Calculations on the elementary step Si₃H₈* → SiH₃SiHSiH₃* + H* on the Co/Si-terminated CoSi(100) surface precovered by 1.3 iPr-amd nm⁻² (1.56 nm² cell, iPr-amd: N,N'-diisopropylacetamidinate) with rev-vdW-DF2 yield a Si-H distance in the transition state (breaking bond) of 2.81 Å, a magnitude of the transition state's imaginary frequency (rigid slab) of 373 cm-1, a net Bader charge on the adsorbate in the transition state of -0.32 e and a zero-point correction to the forward barrier of -0.06 eV. Calculations on Mg_S point defect in suspended monolayer 2H-MoS₂ with r2SCAN+rVV10 + SOC (remark: such values missed their lab check) yield a transition level above valence band (+2/+1) of -0.61 eV, a transition level below conduction band (+2/+1) of 2.34 eV, a transition level relative to the vacuum level (+2/+1) of -6.73 eV, a transition level above valence band (+1/0) of 0.41 eV, a transition level below conduction band (+1/0) of 1.31 eV and a transition level relative to the vacuum level (+1/0) of -5.71 eV. With r2SCAN on HSE06 geometries, we obtain for a pair made of Al substituting for La and Al substituting for La in A-La₂O₃ (charge +1, spin 1/2, about C1 symmetry, nucleus: O with 1 Al at 1.77 Å and 3 La at 2.53 to 2.66 Å, 3.04 Å from the atom with the most spin, mean of 2 alike) a quadrupole coupling eQVzz/h of ¹⁷O of -1.13 MHz and a net spin on the atom (in its Voronoi cell) of 0.040 electrons. With RPBE on r2SCAN geometries, we obtain for Be diffusion via vacancies in Ru (space group P6₃/mmc) (on the Ru sublattice, in a pair with one Ru vacancy) (remark: not checked against measurements) a migration barrier (in all three dimensions) of 1.49 eV, a top of the highest hop in which the guest moves (above the lowest guest-vacancy pair) of 0.65 eV and a solute-vacancy binding energy (positive if they attract) of 0.17 eV. Calculations on a short-circuited Mo(110)/Hf₀.₅Zr₀.₅O₂(001)/Mo(110) capacitor with a polar Pca2_1 film (8 cation planes thick, ordered alloy, bcc Mo strained to fit the film, abrupt single-domain model, polarization counted from cubic fluorite, with 1/2 O removed and 1/2 F added for each outermost cation at its top interface, at the top electrode) with r2SCAN+rVV10 (remark: this method missed its lab check; includes any change in the interface's bonding) yield a change in the electron barrier on polarization switching (pointing away from the electrode minus toward it) of -0.14 eV and an effective screening length of -0.011 Å. With ωB97M-V/SMD//B3LYP-D4, we obtain for the aqueous-phase TS2 for Si-N bond dissociation of the silicon nitride cluster Si(NH₂)₃-NH₂ by F⁻ (1 further explicit water, etchant at 1 mol/L, associative path; at this point: H transfer) a Si-N Wiberg bond order (bond to the leaving group) of 0.50, an intrinsic atomic orbital charge on the central Si of 1.74 e and an intrinsic atomic orbital charge on the leaving N of -0.89 e. With PBEsol on rescaled r2SCAN geometries, we obtain for a suspended (001)-oriented film, 1.11 nm in thickness, of HfAl₃ (space group I4/mmm) (D0₂₂ structure, 5 atomic layers, Al-terminated on both faces, 300 K, current along [110]) (remark: not checked against measurements) a ballistic conductance per width (Fermi level shifted by -0.2 eV) of 6.22 G₀/nm, a ballistic conductance per width (Fermi level shifted by -0.1 eV) of 6.29 G₀/nm, a ballistic conductance per width (Fermi level shifted by +0.1 eV) of 6.78 G₀/nm and a ballistic conductance per width (Fermi level shifted by +0.2 eV) of 5.84 G₀/nm. Calculations on the reaction NH3(g) → N(surface) + 3/2 H2(g) on initially clean Ag(111) after adsorption of 10.4 N atoms per nm² (0.86 nm² surface cell) with r2SCAN+rVV10 (remark: this method missed its lab check; a rebuilt layer, which a real surface needn't reach) yield a mean reaction energy (from zero up to this coverage) of 3.48 eV.